compound; space group; system; functional; remark; result
CuAu-I AlGaAs2; -; point defect Pt_{Ga}, ordered alloy; r2SCAN; the spin is unsure; "unpaired electrons (charge +2) 1; unpaired electrons (charge -2) 1; local moment on the Pt atom (charge +2, in its PAW sphere) 0.26 μB; local moment on the Pt atom (charge -2, in its PAW sphere) 0.36 μB"
B-doped stepped Mo(321) (one substitutional dopant in the top plane); -; -; RPBE on rescaled rev-vdW-DF2 geometries; the same calculation in rev-vdW-DF2 missed its lab check on pure metals; "substitution energy (B taken from gaseous BH3 minus 3/2 H2, Mo returned to solid Mo) -1.31 eV; segregation energy (from the like site 4.0 Å deep, negative if this site is favored) -2.46 eV"
the gas-phase dissociation ZnH(iPr) → ZnH + iPr; -; -; CCSD(T)//ωB97X-D3(BJ); not checked against measurements; bond dissociation energy at 0 K 2.86 eV
α-Al2O3; R-3c; As on O's site, in its lowest form at each charge; r2SCAN; not checked against measurements; "lowest principal value of the elastic dipole (positive if it expands the crystal) (charge +1, Fermi level at the valence band top) 21.4 eV; middle principal value of the elastic dipole (positive if it expands the crystal) (charge +1, Fermi level at the valence band top) 27.9 eV; highest principal value of the elastic dipole (positive if it expands the crystal) (charge +1, Fermi level at the valence band top) 44.9 eV"
orthorhombic TiSi2; No. 70; free-standing [010] NW (diameter 0.57 nm), a shortest and c longest, Ti5Si10 per period, 15 atoms in total; RPBE on rescaled r2SCAN geometries; "not checked against measurements; partly reconstructed from the ideal cut"; "excess energy over the bulk crystal (0 K) 0.960 eV/atom; excess energy per nominal surface area (0 K) 1.54 J/m²"
LaF3(0001); -; ligand transfer F* + TiCl4 → Cl* + TiFCl3, which hands Cl to a top La atom (originally bonded to 9 F), 1.33 nm² cell; r2SCAN+rVV10; "other bonds change too; the saddle may be that of another motion"; "Cl-La distance at the transition state (a bond that the reaction forms) 2.88 Å; Ti-F distance at the transition state (a bond that the reaction forms) 1.95 Å; Ti-Cl distance at the transition state (a bond that the reaction breaks) 2.48 Å; F-La distance at the transition state (a bond that the reaction breaks) 3.71 Å; lower bound on the transition state's imaginary frequency 46 cm-1"
otherwise H-covered 4H-SiC(000-1); -; "reaction PH2* → PH* + H* (decomposition of an adsorbed fragment; the group's H moves to a surface C atom that is two bonds from its site) at two neighbouring top atoms (C-PH2 and bare C), 0.98 nm² cell"; r2SCAN+rVV10; -; "zero-point correction to the activation barrier -0.10 eV; zero-point correction to the reaction energy 0.03 eV"
clean Si0.25Ge0.75(001)-(2×1), coherently strained to the Si lattice constant (−3.0%); -; reaction Si2H6(g) → Si2H5* + H* (dissociative adsorption) at the two atoms of one dimer (bare Si and bare Si), 2.36 nm² slab cell; r2SCAN+rVV10; "not checked against measurements; one random arrangement of the alloy"; "adsorption energy before reaction (negative if bound) -0.64 eV; reaction energy (from the separated reactants to the product) -2.50 eV"